{"compound": "gas-phase reaction e + MoHF3 → MoF3 + H⁺ + 2e", "method": "CCSD(T)//ωB97X-D3(BJ)", "remark": "not checked against measurements", "thermochemical threshold energy at 0 K [eV]": 16.03}
{"compound": "dissociation of an isolated SF4Cl molecule into SF3Cl and F⁻ upon capture of a free electron", "method": "B2GP-PLYP-D3(BJ)//ωB97X-D3(BJ)", "remark": "not checked against measurements", "thermochemical threshold energy at 0 K [eV]": -1.54}
{"compound": "gas-phase reaction e + Zr(SiH3)Cl3 → Zr(SiH3)Cl2 + Cl⁺ + 2e", "method": "CCSD(T)//ωB97X-D3(BJ)", "remark": "not checked against measurements", "thermochemical threshold energy at 0 K [eV]": 18.04}
{"compound": "gas-phase dissociative electron attachment e⁻ + SiHMe(OEt)2 → SiH(OEt)2⁻ + CH3", "method": "PBE0-D3(BJ)//ωB97X-D3(BJ)", "remark": "not checked against measurements", "thermochemical threshold energy at 0 K [eV]": 2.69}
{"compound": "the gas-phase dissociative electron attachment e⁻ + Ir(CO)4 → Ir(CO)3⁻ + CO", "method": "PBE0-D3(BJ)//ωB97X-D3(BJ)", "remark": "not checked against measurements", "thermochemical threshold energy at 0 K [eV]": -1.01}
{"compound": "the gas-phase ion-pair formation e⁻ + MoSF2 → MoF2⁺ + S⁻ + e⁻", "method": "r2SCAN-D4//ωB97X-D3(BJ)", "remark": "not checked against measurements", "thermochemical threshold energy at 0 K [eV]": 11.61}
{"compound": "the gas-phase dissociative electron attachment e⁻ + OsO2F → OsO2⁻ + F", "method": "PBE0-D3(BJ)//ωB97X-D3(BJ)", "remark": "not checked against measurements", "thermochemical threshold energy at 0 K [eV]": 2.15}
{"compound": "gas-phase dissociative electron attachment e⁻ + Mo(CO)3(PMe3) → Mo(CO)2(PMe3)⁻ + CO", "method": "ωB97M-V//ωB97X-D3(BJ)", "remark": "not checked against measurements", "thermochemical threshold energy at 0 K [eV]": 1.10}
{"compound": "the gas-phase dissociative ionization e⁻ + C2F5CH=CH2 → CF3CF2CHCH⁺ (rearranged) + H + 2 e⁻", "system": "parent molecule: 3,3,4,4,4-pentafluoro-1-butene", "method": "r2SCAN-D4//ωB97X-D3(BJ)", "thermochemical threshold energy at 0 K [eV]": 13.00}
{"compound": "the gas-phase dissociative electron attachment e⁻ + PH2F → PH2⁻ + F", "method": "ωB97M-V//ωB97X-D3(BJ)", "remark": "not checked against measurements", "thermochemical threshold energy at 0 K [eV]": 3.57}
{"compound": "the gas-phase dissociative electron attachment e⁻ + BCl2(dmae) → BCl2 + dmae⁻", "system": "dmae: 2-dimethylaminoethoxo", "method": "r2SCAN-D4//ωB97X-D3(BJ)", "remark": "not checked against measurements", "thermochemical threshold energy at 0 K [eV]": 4.24}
{"compound": "InFCl⁻ + Cl dissociation channel of electron attachment to an isolated InFCl2 molecule", "method": "CCSD(T)//ωB97X-D3(BJ)", "remark": "not checked against measurements", "thermochemical threshold energy at 0 K [eV]": 0.35}
{"compound": "gas-phase dissociative electron attachment e⁻ + CrO2HEt → CrO2H + C2H5⁻", "method": "ωB97M-V//ωB97X-D3(BJ)", "remark": "not checked against measurements; unsure, as CCSD(T) disagrees; the double hybrid and the other functionals disagree", "thermochemical threshold energy at 0 K [eV]": 2.44}
{"compound": "gas-phase ionizing electron–TiH4 collision yielding H + TiH3⁺ + 2e with the ion in a rearranged structure", "method": "CCSD(T)//ωB97X-D3(BJ)", "remark": "not checked against measurements", "thermochemical threshold energy at 0 K [eV]": 9.62}
{"compound": "gas-phase ion-pair formation e⁻ + SbH2(OiPr) → SbH2⁻ + OiPr⁺ (rearranged) + e⁻", "method": "ωB97M-V//ωB97X-D3(BJ)", "remark": "not checked against measurements", "thermochemical threshold energy at 0 K [eV]": 6.97}
{"compound": "dissociation of an isolated InHF2 molecule into InHF and F⁻ upon capture of a free electron", "method": "ωB97M-V//ωB97X-D3(BJ)", "remark": "not checked against measurements", "thermochemical threshold energy at 0 K [eV]": 1.44}